First-principles data

We ran DFT-r2SCAN on BaScPt₂Al (I-4m2) and found that its permittivity at 633 nm (ε1) is -3.1 and its permittivity at 633 nm (ε2) is 17.
We ran DFT-r2SCAN on Ta₁₄NbSn (Cmmm) and found that its mean Bader basin volume (Ta) is 18.0 Å³, its mean Bader basin volume (Nb) is 17.0 Å³ and its mean Bader basin volume (Sn) is 21.8 Å³.
We ran r2SCAN+rVV10 on Ba₄Tb₂Cd₃S₁₀ (Cmc2₁) and found that its electrons per atom (filled shells, Ba 5p) is 6.0, its band centre from the valence band top (filled shells, Ba 5p) is -11.88 eV, its electrons per atom (filled shells, Tb 5d) is 1.8, its electrons per atom (filled shells, Cd 4d) is 10, its band centre from the valence band top (filled shells, Cd 4d) is -7.77 eV and its electrons per atom (filled shells, S 3p) is 5.2.
We ran r2SCAN+U on Rb₂CeCu₃F₁₂ (R-3m) and found that its volume is 16 Å³/atom.
We ran DFT-r2SCAN on YSn₃ (I4/mmm) and found that its volume is 26 Å³/atom.
When MnInTiSe₃ (P2₁/m) is calculated with DFT-r2SCAN, the energy of formation is -0.9 eV/atom.
We ran DFT-r2SCAN on Ti2Mn2Ir2GeSi (P-4m2) and found that its mean Bader charge (Ti) is 1.43 e, its mean Bader charge (Mn) is 0.02 e, its mean Bader charge (Ir) is -1.69 e, its mean Bader charge (Ge) is 0.06 e and its mean Bader charge (Si) is 0.40 e.
We ran DFT-r2SCAN on La₂YC₆ (C2/m) (remark: metallic, and in good metals electrons carry most of the heat) and found that its bulk over shear modulus is 2.49, its longitudinal sound speed is 5.58 km/s, its transverse sound speed is 2.85 km/s, its mean sound speed is 3.20 km/s, its Debye temperature is 378 K and its minimum lattice thermal conductivity is 0.99 W/(m K).